First-principles data

Q: What does r2SCAN+rVV10 give for the (0001) surface plane of trigonal Bi₂Se (space group #164) (outermost layer Bi, subsurface Bi and Se)?
A: The cleavage energy per unit area is 32.1 meV Å⁻² and the direction-averaged surface stress (tensile positive) is 0.8 N/m.

Q: What does r2SCAN+U give for the (101̄4) surface plane of rhombohedral CrLaO₃ (space group #167) (outermost layer O, subsurface LaCrO)?
A: The energy of filled surface states above the top of the valence band is 0.18 eV, the surface LUMO depth below the bulk conduction band minimum is 0.53 eV and the direction-averaged surface stress (tensile positive) is 1.0 N/m.

Task: estimate the r2SCAN with HSE06 band edges result for Zn_Sn in inverse spinel SnZn₂O₄ (space group #74) (remark: further charges may be stable).
Answer: number of unpaired electrons (q = +1) 1, number of unpaired electrons (q = -1) 1 and number of unpaired electrons (q = -2) 0.00

Q: What does r2SCAN give for neutral V_P in tetragonal Co₅B₂P (space group #140) (P-rich growth conditions)?
A: The formation energy without structural relaxation is 2.50 eV and the variation of the total magnetic moment is -0.2 μ_B.

Task: estimate the r2SCAN result for the (101) surface of LaAu2Si2 (space group I4/mmm) (ending in half a plane of La over Au).
Answer: surface energy γ 1.13 J/m2

Q: What does r2SCAN give for the (210) surface plane of orthorhombic VNbP (space group #62) (outermost layer P, subsurface Nb)?
A: The direction-averaged surface stress (tensile positive) is 2.2 N/m.

Q: What does r2SCAN give for one scandium and one tellurium atom with their lattice sites swapped in orthorhombic Sc₇Te (space group #63) (charge: 0)?
A: The E_f (close antisite pair) is 1.55 eV.

Task: estimate the r2SCAN result for the (311) surface plane of rock-salt VN (space group #225) (outermost layer a half-occupied layer of V, subsurface N).
Answer: out-of-plane displacement of outer vanadium atoms (positive away from the slab centre) -0.33 Å

Q: What does r2SCAN give for the (001) surface of Hf2Co2Ir2GaAl (space group P-4m2) (ending in half a plane of HfGa over CoIr)?
A: The sphere-integrated magnetic moment of the topmost cobalt atoms is 1.58 μ_B.

Q: What does r2SCAN+rVV10 give for rhombohedral InSbS₂ (space group #166)?
A: The DOS at the Fermi level (SOC included) is 0.15 per eV per atom.

Q: What does HSE06 give for Oᵢ in monoclinic VLaO₄ (remark: further charges may be stable)?
A: The ε(2+/0) − Ev is 1.00 eV, the Ec − ε(2+/0) is 4.15 eV, the ε(0/2-) − Ev is 3.22 eV and the Ec − ε(0/2-) is 1.93 eV.

Q: What does r2SCAN give for the (100) surface plane of orthorhombic NiNdC₂ (space group #38) (outermost layer NiC₂, subsurface Nd and, on the other side, outermost layer Nd, subsurface NiC₂)?
A: The averaged surface energy E_surf is 1.74 J/m2 and the isotropic part of the mean tensile surface stress is 0.9 N/m.